Computed values

r2SCAN run on La segregated at the Σ3 (111)[1-10] symmetric tilt grain boundary in fcc Cu, one impurity atom per 0.66 nm² (remark: not checked against measurements) finished: ΔE_seg,FS from substitutional bulk Cu, minimum-energy site on either fracture surface, negative if bound = -3.30 eV